DFT results

Formula & Symmetry & Case & Functional & Remark & Result \\
\hline
RuPtNi2Si8 & P-1 & Co substituting for Ni, 1 in 6 & DFT-PBEsol & - & density of states within about 0.4 eV of the Fermi level 0.245 states/eV per atom \\
MgCu2V2O8 & C2/m, no. 12 & P substituting for O (P_O) (next to 2 Cu and 1 V), substitution level 1/16 & DFT-r2SCAN & not the ground state & density of states within about 0.4 eV of the Fermi level 0.210 states/eV per atom; spin polarisation near the Fermi level -57.36 %; net spin moment of the cell 1.002 μB; largest spin moment on one atom 0.500 μB \\